Compound  Case  Functional  Interatomic distance d_O–C from the defect O, averaged over 2 adjacent C atoms [Å]
diamond (C)  (O<sub>C</sub> + Sn<sub>C</sub>) complex, charge 0, Cs symmetry  PBEsol at r²SCAN's lattice  1.397